Formula	Space group	System	Method	AMSET-calculated n-type mobility at 900 K along the axis with the second-highest mobility [cm²/Vs]	Relative contribution of polar optical phonons to electron scattering in the pure crystal at 900 K [%]	μe (n = 10¹⁹ cm⁻³, 900 K, AMSET) [cm²/Vs]	Electron conductivity σn at 900 K (10¹⁹ electrons/cm³, AMSET) [S/cm]	ZT at optimal n-type doping (T = 900 K, assumed κL)	Electron deformation potential [eV]
lithium orthovanadate	I-42m	temperature: 900, carriers: electrons, doping: 19	r²SCAN	0	74	0	0.00	0.06	1.2